According to DFT-HSE06, chromium replacing germanium (Cr_Ge) in thortveitite-type scandium digermanate (sublattice concentration 1/6) has an a of 6.493 Å, a unit-cell edge length b of 8.744 Å, a lattice parameter c of 4.935 Å, a mean distance between the dopant and its 4 nearest neighbours of 1.773 Å and a relative variation of the volume per atom of -0.153 %.
At the DFT-HSE06 level, Ag₂AlGaTe₄ (Fmm2) shows an a of 8.645 Å, a unit-cell edge length b of 8.647 Å, a lattice parameter c of 13.19 Å, a D_calc of 5.543 g/cm^3, a mean nearest-neighbour distance of 2.685 Å and a mean interatomic distance between silver and its 4 nearest neighbouring atoms of 2.783 Å.
According to r²SCAN+D3(BJ), TaSn3SSe7 (Pm) has an a of 6.167 Å, a unit-cell edge length b of 3.716 Å and a lattice parameter c of 13.38 Å.
According to DFT-HSE06, Ga2Al3N5 (I4/mmm) has an a of 2.904 Å, a lattice parameter c of 20.56 Å, a D_calc of 5.565 g/cm^3, a mean nearest-neighbour distance of 2.032 Å and a minimum interatomic distance of 1.999 Å.
At the DFT-PBEsol level, barium replacing rubidium (Ba_Rb) in F₅KORb₂V (I4mm) (sublattice concentration 1/6) (remark: doubtful: the cell's symmetry or starting geometry may have kept it from a lower structure) shows an a of 6.202 Å, a lattice parameter c of 8.795 Å, a mean distance between the dopant and its 12 nearest neighbours of 2.967 Å and a relative variation of the volume per atom of -0.915 %.
At the DFT-r2SCAN level, Sn7GeSi6 (R3m) shows an a of 4.249 Å and a lattice parameter c of 73.64 Å.
At the DFT-r2SCAN level, rhodium replacing platinum (Rh_Pt) in Pt₂Sn₃ (P6₃/mmc) (8.33% Rh-doped) shows an a of 4.355 Å, a lattice parameter c of 13.07 Å, a mean distance between the dopant and its 8 nearest neighbours of 2.747 Å and a relative variation of the volume per atom of -0.641 %.
According to DFT-r2SCAN, selenium replacing nitrogen (Se_N) in GaInN₂Sc₄ (P-6m2) (sublattice concentration 1/8) has an a of 3.309 Å, a lattice parameter c of 14.43 Å, a mean distance between the dopant and its 6 nearest neighbours of 2.485 Å and a relative variation of the volume per atom of 4.065 %.